Si(100)-(2×1) with one OH and one H coadsorbed on each dimer in a non-alternating arrangement along the row, surface Si atom (bonded to 3 Si, and to Ru of the adsorbate; 3.0 Å below the adsorbate-free surface's top heavy atom) beside reacted RuO4 (split into O2Ru (on Si) and 2 × O (on Si)), at a coverage of 0.85/nm²; r2SCAN+rVV10 (remark: other products may be lower); shortest bond length Si-Si: 2.27 Å; longest bond length Si-Si: 2.35 Å; bond length Si-Ru (to the adsorbate): 2.27 Å
clean C54-TiSi$_2$(001), surface Si atom (bonded to 2 Si and 3 Ti, and to N of the adsorbate; 0.1 Å above the adsorbate-free surface's top heavy atom) beside intact adsorbed NH2, at a coverage of 0.64/nm²; r2SCAN+rVV10 (remark: the thin slab distorts; the surface is metastable, as it has a lower form); shortest bond length Si-Si: 2.51 Å; longest bond length Si-Si: 2.59 Å; shortest bond length Si-Ti: 2.63 Å; longest bond length Si-Ti: 2.89 Å; bond length Si-N (to the adsorbate): 1.86 Å